lanthanum oxyselenide (P$\bar{3}$m1), lanthanum vacancy (V$_{\mathrm{La}}$) by r2SCAN with HSE06 band edges => transition level above valence band (+1/-2) 0.88 eV, transition level below conduction band (+1/-2) 2.50 eV, transition level above valence band (-2/-3) 0.99 eV, transition level below conduction band (-2/-3) 2.40 eV
Tb2Pd2Pb (P4/mbm), Pb and Pd on each other's sites, charge: 0 by r²SCAN => energy to exchange two nearby atoms 1.34 eV
BeGeAs2 (I-42d), As vacancy by r2SCAN with HSE06 band edges => unpaired electrons (charge +1) 0.00, unpaired electrons (charge 0) 1, unpaired electrons (charge -1) 0.00
schafarzikite-type MgSb$_{2}$O$_{4}$, fluorine-on-oxygen substitution (F$_{\mathrm{O}}$), Wyckoff position 8h (0.13, 0.4, 0) by r2SCAN with HSE06 band edges => emission width at 300 K (hole capture at charge 0) 0.45 eV